hexagonal Al2MgTe4 (P63mc), (11-23) face
functional: r²SCAN+rVV10
specific surface energy: 0.43 J m-2

trigonal Al2BiF3O3 (P31m)
functional: r²SCAN+D4
magnetic moment per atom: 0.00 μB per atom

hexagonal Al3B3NaO12Rb5 (P-6)
functional: a learned potential, on slabs that it relaxed and DFT didn't
⟨γ⟩_Wulff (MLIP-relaxed slabs, not DFT-relaxed): 0.44 J m-2
Wulff area fraction of the main facet family from slabs relaxed with a machine-learning potential but not with DFT: 77 %
flatness of the Wulff construction from slabs optimized with a machine-learned interatomic potential and not with DFT: 1
elongation of the equilibrium crystal shape from slabs relaxed with a machine-learned potential rather than DFT: 2.42
Wulff shape sphericity (MLIP-relaxed slabs, no DFT relaxation): 0.83

kappa-GeHf9Mo4
functional: r²SCAN
ρ: 12.18 g/cc
E_hull (compound itself excluded from the hull): -5 meV/atom
cohesion energy: 6.21 eV per atom
density of states at the Fermi level: 0.57 per eV per atom

orthorhombic B3GaIr4 (Pmmm), non-spin-polarized
functional: r²SCAN
ρ: 14.91 g/cc
cohesion energy: 6.37 eV per atom
density of states at the Fermi level: 0.273 per eV per atom

orthorhombic GeO4Ra2 (Cmce)
functional: r²SCAN
mean atomic volume: 18.5 Å3/atom

monoclinic CrO48Ti23 (Cm)
functional: r²SCAN+U
ΔHf: -3.23 eV per atom

Mg15ZnO16 (Im-3m)
functional: r²SCAN+rVV10
magnetic moment per atom: 0.00 μB per atom

tetragonal NSi2ThV2 (P4/mmm), (102) face
functional: r²SCAN
work function Φ: 3.87 eV

cubic iron(II) molybdate (FeMoO4) (P-43m)
functional: HSE
magnetic moment per atom: 0.00 μB per atom

orthorhombic K4Nb9O16 (Fmm2)
functional: r²SCAN
G-modulus: 71 GPa
Young's modulus of elasticity: 180 GPa

FeNiPt (Pnma)
functional: r²SCAN
site magnetic moment (max.): 3.22 Bohr magnetons
volume magnetization μ0M: 1.26 T
absolute DOS spin polarization at EF: 60 %
energy of the lowest non-ferromagnetic order relative to the ferromagnetic state: 68 meV per magnetic atom

cubic zirconium oxysulfide, N on the O site
functional: r²SCAN, against HSE06's band edges
donor level below the CBM: 2.63 eV
dopant acceptor ionisation energy from the valence-band edge: 0.91 eV
min(ET − EV, EC − ET) for the deepest defect level: 0.91 eV

trigonal AlH3NO7PS (P3)
functional: r²SCAN+rVV10
compression modulus: 47 GPa

tetragonal Te2Zr3 (I4/mmm)
functional: the learned potential PET-MAD (at r²SCAN's structures)
ML-potential formation energy E_form: -0.835 eV per atom
machine-learned force field energy relative to decomposition products of other compositions: 50 meV/atom
ML-potential pressure P at the DFT lattice parameters: 0.6 GPa

trigonal C6Cr3Te4 (P-3m1)
functional: r²SCAN
remark: the magnetic order is undecided
magnetic moment per atom: 0.77 μB per atom

trigonal C3O6ScTi6 (P-31m)
functional: r²SCAN
ρ: 4.41 g/cc
E_hull (compound itself excluded from the hull): 35 meV/atom
cohesion energy: 6.96 eV per atom
density of states at the Fermi level: 0.26 per eV per atom

triclinic Ag3O24Ru2S6Sb (P1)
functional: r²SCAN+U
calculated E_gap: 1.98 eV

orthorhombic GaNi2Pt (Cmcm)
functional: r²SCAN
ρ: 12.71 g/cc
E_hull (compound itself excluded from the hull): 20 meV/atom
cohesion energy: 4.83 eV per atom
density of states at the Fermi level: 0.62 per eV per atom

Mn5Al8 (I4/m), (231) surface
functional: PET-MAD, on structures that it relaxed and DFT didn't
remark: on (231), O next to Al, H to Al and Mn
dissociative adsorption barrier of gas-phase H2O (MLIP, on MLIP-relaxed structures): 0.48 eV
dissociation barrier of adsorbed H2O (MLIP, on MLIP-relaxed structures): 0.81 eV
energy of the H2O dissociation transition state, optimised and evaluated with a machine-learned interatomic potential: 0.48 eV

Hf7O13(TeO3) (P1)
functional: r²SCAN
mean atomic volume: 11.8 Å3/atom

cubic Al2Co (Fm-3m)
functional: r²SCAN
calculated E_gap: 0.00 eV

orthorhombic GeOSr3 (Pnma)
functional: HSE
calculated direct band gap: 0.75 eV

triclinic Hg10MgS8Se4Sr (P1), non-spin-polarized
functional: r²SCAN+rVV10
mean atomic volume: 26.0 Å3/atom

rhombohedral N9ScTi6 (R-3), interstitial He
functional: r²SCAN
binding energy of a single interstitial He atom: -0.65 eV
ΔV_rel(He_i): 2.6 Å3
net cell magnetic moment change ΔM for one added He atom: 0.00 Bohr magnetons

Hf4Zr16O37S (P1)
functional: r²SCAN
clamped-ion permittivity ε∞ computed with the r2SCAN functional: 5.84

monoclinic Na23S31Sb7 (C2), element: Na, temperature: 600, vacancies: 2
functional: PET-MAD corrected by r²SCAN, by classical dynamics
log₁₀ of the sodium self-diffusion coefficient (or its upper limit) from molecular dynamics with a DFT-corrected interatomic potential at 600 K with 2% of Na sites vacant: -5.16 cm²/s
base-10 logarithm of the partial ionic conductivity of sodium at 600 K with 2% of Na sites unoccupied (value or upper bound): -0.18 log₁₀ of S/cm
Ea for Na diffusion (2% Na-site vacancies, DFT-corrected MLIP-MD): 0.18 eV

orthorhombic cesium metavanadate (CsVO3) (Pbcm)
functional: evGW0 from r²SCAN
lowest direct quasiparticle bandgap at the evGW₀ level: 6.30 eV

cubic AlGaIr2 (Fm-3m)
functional: r²SCAN
current spin polarisation (positive for majority spin): 0.00 %
minimum plasma frequency over all directions: 4.59 eV
ωp (maximum over directions): 4.59 eV
resistivity × mean free path (ρλ): 20.7 10⁻¹⁶ Ω m²
ρλ along the best axis: 20.7 10⁻¹⁶ Ω m²
resistivity times electron mean free path along the axis where the product is largest: 20.7 10⁻¹⁶ Ω m²

Al3VO6 (C2/c)
functional: r²SCAN+U
compression modulus: 202 GPa

monoclinic Al2Ge5O13 (C2/c)
functional: G₀W₀@r²SCAN
calculated difference between the direct and fundamental G0W0 band gaps without excitonic effects: 0.00 eV

Mg4Ir7Ge6 (Im-3m)
functional: r²SCAN
mean atomic volume: 15.6 Å3/atom